Compound	Space group	System	Theory	Work function [eV]
tetragonal La5AgIn4	P4/mmm	(110) face, slab thickness = 5.2 Å	r2SCAN	2.74
Ca2Pd6As3	P-62m	(10-10) surface, 18.9 Å film	HSE06	3.79